Computed values

Formula & Space group & System & Method & Result \\
\hline
Mn3 Os13 & Amm2 & - & r²SCAN & B$_0$ 325 GPa \\
Sc4O3 & I4/mmm & no spin & r²SCAN & V/N 12.8 Å3/atom \\